DFT results

Calculations on the gas-phase insertion WH2Cp2 + SiF2 → WH(SiHF2)Cp2 with ωB97X-D3(BJ) yield a q_Hirshfeld(W) in the product of 0.15 e and a q_Hirshfeld(Si) in the product of 0.28 e.